DFT results

| Compound | Space group | System | Method | Remark | Result |
|---|---|---|---|---|---|
| gallium arsenide (GaAs) | - | Mo<sub>Ga</sub>, +1 charge state with 2 unpaired e⁻, excluding scattering by free carriers | r2SCAN + T-matrix and Boltzmann transport | this method missed its lab check on dopants that give free carriers; the defect's scattering is probably a little low; leaves out scattering by the defect's spin or reorientation | defect concentration for a 10% reduction in lattice thermal conductivity at 300 K 3.1e+19 cm⁻³; defect concentration for a 50% reduction in lattice thermal conductivity at 300 K 4.4e+20 cm⁻³ |
| ZnInGaO4 | R3m | W on In's site, ordered model, charge +3, no free-carrier scattering, averaged over directions | r2SCAN + T-matrix and Boltzmann transport | this method missed its lab check on dopants that give free carriers; the defect's scattering is probably a little low; the change in the bonds probably reaches beyond the atoms calculated; the real, disordered material conducts heat much less well | defect concentration for a 10% reduction in lattice thermal conductivity at 300 K 1.3e+19 cm⁻³; defect concentration for a 50% reduction in lattice thermal conductivity at 300 K 2.7e+20 cm⁻³ |
| 4H-SiC | P63mc | V on C's site, 4H polytype, quasi-cubic (k) C site, neutral, 3 unpaired electrons, V relaxed off the site, like an interstitial beside a vacancy, averaged over directions | HSE06 (partly with r2SCAN force constants) + T-matrix and Boltzmann transport | the same calculation in r2SCAN missed its lab check; leaves out scattering by the defect's spin or reorientation; from a small supercell, whose images affect the defect strongly | defect concentration for a 10% reduction in lattice thermal conductivity at 300 K 2.7e+18 cm⁻³; defect concentration for a 50% reduction in lattice thermal conductivity at 300 K 4.7e+19 cm⁻³ |
| bixbyite indium oxide | - | Ga<sub>In</sub>, In site with S<sub>6</sub> symmetry, neutral charge state | PBEsol (partly with r2SCAN force constants) + T-matrix and Boltzmann transport | the same calculation in r2SCAN missed its lab check | defect concentration for a 10% reduction in lattice thermal conductivity at 300 K 4.5e+20 cm⁻³ |
| magnesium oxide (MgO) | - | H<sub>O</sub>, defect charge +1, carrier-phonon scattering not included | HSE06 (partly with r2SCAN force constants) + T-matrix and Boltzmann transport | the same calculation in r2SCAN missed its lab check on dopants that give free carriers; the defect's scattering is probably a little low | defect concentration for a 10% reduction in lattice thermal conductivity at 300 K 1e+20 cm⁻³ |
| indium phosphide (InP) | - | Hf<sub>In</sub>, defect charge +1, carrier-phonon scattering not included | HSE06 (partly with r2SCAN force constants) + T-matrix and Boltzmann transport | the same calculation in r2SCAN missed its lab check on dopants that give free carriers; the defect's scattering is probably a little low | defect concentration for a 10% reduction in lattice thermal conductivity at 300 K 5.2e+18 cm⁻³; defect concentration for a 50% reduction in lattice thermal conductivity at 300 K 7.8e+19 cm⁻³ |
| beta-Si3N4 | P63/m | Ge on Si's site, charge -2, Ge relaxed off the site, like an interstitial beside a vacancy, no free-carrier scattering, averaged over directions | HSE06 (partly with r2SCAN force constants) + T-matrix and Boltzmann transport | the same calculation in r2SCAN missed its lab check on dopants that give free carriers; the defect's scattering is probably a little low; may not be converged in the phonon mesh; this method makes the pure crystal's conductivity far too high; a defect's relative effect may be much too large | defect concentration for a 10% reduction in lattice thermal conductivity at 300 K 3.2e+18 cm⁻³; defect concentration for a 50% reduction in lattice thermal conductivity at 300 K 5e+19 cm⁻³ |
| zinc-blende GeSi | F-43m | Mn on Si's site, ordered model, neutral, 3 unpaired electrons | r2SCAN + T-matrix and Boltzmann transport | this method missed its lab check; leaves out scattering by the defect's spin or reorientation; rough, as its electronic state depends on the k-points; the real, disordered material conducts heat much less well; sensitive to a small gap between the defect's levels | defect concentration for a 10% reduction in lattice thermal conductivity at 300 K 5.7e+17 cm⁻³; defect concentration for a 50% reduction in lattice thermal conductivity at 300 K 1.4e+19 cm⁻³ |
| indium arsenide (InAs) | - | Li<sub>i</sub>, defect charge +1, carrier-phonon scattering not included | r2SCAN + T-matrix and Boltzmann transport | this method missed its lab check on dopants that give free carriers; the defect's scattering is probably a little low; the host's gap nearly or wholly closes in this functional | defect concentration for a 10% reduction in lattice thermal conductivity at 300 K 4.5e+19 cm⁻³; defect concentration for a 50% reduction in lattice thermal conductivity at 300 K 9.6e+20 cm⁻³ |
| germanium (Ge) | - | Zn<sub>Ge</sub>, defect charge -2, carrier-phonon scattering not included | r2SCAN + T-matrix and Boltzmann transport | this method missed its lab check on dopants that give free carriers | defect concentration for a 10% reduction in lattice thermal conductivity at 300 K 3e+19 cm⁻³; defect concentration for a 50% reduction in lattice thermal conductivity at 300 K 5.8e+20 cm⁻³ |
| diamond cubic Si | Fd-3m | interstitial Na, charge +1, no free-carrier scattering | HSE06 (partly with r2SCAN force constants) + T-matrix and Boltzmann transport | the same calculation in r2SCAN missed its lab check on dopants that give free carriers | defect concentration for a 10% reduction in lattice thermal conductivity at 300 K 1.8e+19 cm⁻³; defect concentration for a 50% reduction in lattice thermal conductivity at 300 K 3.4e+20 cm⁻³ |
| AlSb | F-43m | Ge on Al's site, charge +1, no free-carrier scattering | HSE06 (partly with r2SCAN force constants) + T-matrix and Boltzmann transport | the same calculation in r2SCAN missed its lab check on dopants that give free carriers; the defect's scattering is probably a little low | defect concentration for a 10% reduction in lattice thermal conductivity at 300 K 1.8e+19 cm⁻³; defect concentration for a 50% reduction in lattice thermal conductivity at 300 K 2.7e+20 cm⁻³ |